r²SCAN gives a self-trapped electron in wurtsalt N2ZnZr (P3m1) (remark: no self-trapped carrier was found) an energy gain of the trapped state over the delocalized state of 0.00 eV.